DFT results

Formula & Space group & System & Theory & Remark & Effective mass of electrons [m₀] \\
\hline
MgCdSnGeO6 & R3, #146 & - & optB88-vdW & - & 0.24 \\
Mg2Pb3Se5 & I4/mmm & -0.8% uniaxial strain along [100] & DFT-PBE & - & 0.21 \\
In3GaTe4 & P3m1 & -3% biaxial strain in the (0001) plane, other dimensions held & TASK & - & 0.40 \\
Hf4SSe7 & Cm, #8 & - & LAK & doubtful & 0.51 \\
AlBN2 & Pmm2, #25 & under 3 GPa & GLLB-SC & - & 0.48 \\
PbBi2RuO6 & R32 & at 6 GPa & DFT-r2SCAN & doubtful & 4.03 \\
bixbyite scandium sesquioxide & - & [001]–[110] shear strain: +3.38% & DFT-r2SCAN & - & 1.17 \\
BePdF6 (beryllium palladium fluoride) & R-3, #148 & -3.6% (0001) biaxial strain & DFT-PBE & doubtful & 3.10 \\